Calculated properties

Calculations on HfO2(100) (Pca21) with a ZnO(10-10) (P63mc) overlayer, fit 2 with r²SCAN+rVV10 yield a work of separation of 1.45 J/m², a shortest distance across of 1.93 Å and an interface dipole of -0.845 eV.